Calculated properties

When the reaction Si-O + H2S → Si-SH + H-O of one molecule with one Si-O bond in SiO₂ glass (single site chosen for a low-energy product: bond length 1.64 Å, Si under attack with 4 O neighbors, departing O with 2 Si neighbors and a bond angle of 128°) is calculated with transition-state theory on r²SCAN+rVV10 (remark: not checked against measurements; a learned potential made the glass; may be several orders of magnitude too high; no tunnelling or back reaction), the log10 of the rate constant in s⁻¹ (once the molecule is beside the bond, 25 °C) is -11.4 and the log10 of the rate per bond in s⁻¹ (in equilibrium with the gas at 1 bar, 25 °C) is -13.1. We ran r²SCAN+rVV10 + harmonic transition-state theory on rescaled rev-vdW-DF2 geometries and vibrations on near-surface diffusion of atomic O into the W(110) slab (1.8 O atoms/nm², from its most stable site on the surface to that 2.15 to 4.3 Å deep) and found that its log10 of the rate constant in s⁻¹ (200 °C) is -47.8, its log10 of the rate constant in s⁻¹ (300 °C) is -37.2 and its log10 of the rate constant in s⁻¹ (400 °C) is -29.8. We ran transition-state theory on ωB97M-V//PBE0-D3(BJ) with Lindemann falloff on the gas-phase reaction Co(iPr-amd)2 → Co(iPr-amd)(CH3) + CH3CH(CH3)NC(CH3)NCHCH3 (iPr-amd: N,N'-diisopropylacetamidinate) (remark: this method missed its lab check on main-group rates; the saddle lies below the separated products) and found that its log10 of the rate constant in s⁻¹ (300 °C, in 100 Pa of N2) is -7.3. We ran transition-state theory on r²SCAN+rVV10 on the reaction P-O + NH3 → P-NH2 + H-O of one molecule with one P-O bond in borophosphosilicate glass (BPSG) with 3 B and 2 P atoms per 14 Si atoms (Si₂₈B₆P₄O₇₅ cell) (for cleavage of one typical 1.57 Å bond between the P under attack (bound to 4 O) and the departing O (bound to 1 P and 1 Si, bond angle 138°)) (remark: not checked against measurements; the glass is a bond-switching model; other bonds change too; may be several orders of magnitude too high; the highest of 2 saddles; the H passes by way of another atom; includes the molecule's move from another atom, where it may react more easily; a higher saddle may lie on the way; no tunnelling or back reaction) and found that its log10 of the rate constant in s⁻¹ (once the molecule is beside the bond, 25 °C) is -16.0.